{"compound": "gaseous SnHI3⁺", "system": "doublet, cation of: hydridotriiodotin", "method": "ωB97X-D3(BJ)", "largest I-Sn-I angle [degrees]": 113}